DFT results

CaMnTi2N4 in Cmcm by r2SCAN -> states at the Fermi level per eV per atom of its element (Ca 3d) 0.14, states at the Fermi level per eV per atom of its element (Mn 3d) 0.99, states at the Fermi level per eV per atom of its element (Ti 3d) 0.43, states at the Fermi level per eV per atom of its element (N 2p) 0.17
tetragonal IrLa₅Se₄ in I4/mmm by r2SCAN+rVV10 -> states at the Fermi level per eV per atom of its element (La 5d) 0.84, states at the Fermi level per eV per atom of its element (La 4f) 0.12, states at the Fermi level per eV per atom of its element (Ir 5d) 0.20, states at the Fermi level per eV per atom of its element (Se 4p) 0.053
tetragonal PtPd₂Ge in P4/mmm by r2SCAN -> states at the Fermi level per eV per atom of its element (Pd 4d) 0.26, states at the Fermi level per eV per atom of its element (Pt 5d) 0.34, states at the Fermi level per eV per atom of its element (Ge 4s) 0.014, states at the Fermi level per eV per atom of its element (Ge 4p) 0.073
TbRh3C in Pm-3m by r2SCAN -> states at the Fermi level per eV per atom of its element (Tb 5d) 0.015, states at the Fermi level per eV per atom of its element (Rh 4d) 0.13, states at the Fermi level per eV per atom of its element (C 2p) 0.059
Y2RhIr in P4/mmm by r2SCAN -> states at the Fermi level per eV per atom of its element (Y 4d) 0.18, states at the Fermi level per eV per atom of its element (Rh 4d) 0.28, states at the Fermi level per eV per atom of its element (Ir 5d) 0.35
orthorhombic FeV₁₁ in Immm by r2SCAN -> states at the Fermi level per eV per atom of its element (V 3d) 1.10, states at the Fermi level per eV per atom of its element (Fe 3d) 0.45
ThGeTe in I4/mmm by r2SCAN+rVV10 -> states at the Fermi level per eV per atom of its element (Th 6d) 0.11, states at the Fermi level per eV per atom of its element (Th 5f) 0.12, states at the Fermi level per eV per atom of its element (Ge 4s) 0.023, states at the Fermi level per eV per atom of its element (Ge 4p) 0.22, states at the Fermi level per eV per atom of its element (Te 5s) 0.002, states at the Fermi level per eV per atom of its element (Te 5p) 0.091
tetragonal Sn₂Ti₂Sc₂N in I4/mmm by r2SCAN -> states at the Fermi level per eV per atom of its element (Sc 3d) 1.05, states at the Fermi level per eV per atom of its element (Ti 3d) 1.05, states at the Fermi level per eV per atom of its element (Sn 5s) 0.003, states at the Fermi level per eV per atom of its element (Sn 5p) 0.13, states at the Fermi level per eV per atom of its element (N 2p) 0.058
orthorhombic Ga₄NiNd in Cmcm by r2SCAN -> states at the Fermi level per eV per atom of its element (Nd 5d) 0.43, states at the Fermi level per eV per atom of its element (Ni 3d) 0.33, states at the Fermi level per eV per atom of its element (Ga 4s) 0.052, states at the Fermi level per eV per atom of its element (Ga 4p) 0.22
Mg6PtAu2 in P-62m by r2SCAN -> states at the Fermi level per eV per atom of its element (Pt 5d) 0.12, states at the Fermi level per eV per atom of its element (Au 5d) 0.035
W2RhPt in Pmm2 by r2SCAN -> states at the Fermi level per eV per atom of its element (W 5d) 0.53, states at the Fermi level per eV per atom of its element (Rh 4d) 0.35, states at the Fermi level per eV per atom of its element (Pt 5d) 0.22
CaFeAl3 in Pm-3m by r2SCAN -> states at the Fermi level per eV per atom of its element (Ca 3d) 0.22, states at the Fermi level per eV per atom of its element (Fe 3d) 0.42, states at the Fermi level per eV per atom of its element (Al 3p) 0.13
Nb4GeC2N in P-6m2 by r2SCAN -> states at the Fermi level per eV per atom of its element (Nb 4d) 0.60, states at the Fermi level per eV per atom of its element (Ge 4s) 0.022, states at the Fermi level per eV per atom of its element (Ge 4p) 0.39, states at the Fermi level per eV per atom of its element (C 2p) 0.11, states at the Fermi level per eV per atom of its element (N 2p) 0.13
Sc2NbCo5Si2 in P4/mbm by r2SCAN -> states at the Fermi level per eV per atom of its element (Sc 3d) 0.28, states at the Fermi level per eV per atom of its element (Nb 4d) 0.55, states at the Fermi level per eV per atom of its element (Co 3d) 0.26, states at the Fermi level per eV per atom of its element (Si 3p) 0.17
tetragonal Ru₂VTi₃ in P4/mmm by r2SCAN -> states at the Fermi level per eV per atom of its element (Ti 3d) 0.64, states at the Fermi level per eV per atom of its element (V 3d) 0.77, states at the Fermi level per eV per atom of its element (Ru 4d) 0.15
tetragonal Sn₄La₁₀O₃ in I4/mmm by r2SCAN -> states at the Fermi level per eV per atom of its element (La 5d) 1.12, states at the Fermi level per eV per atom of its element (La 4f) 0.17, states at the Fermi level per eV per atom of its element (Sn 5s) 0.010, states at the Fermi level per eV per atom of its element (Sn 5p) 0.26, states at the Fermi level per eV per atom of its element (O 2p) 0.064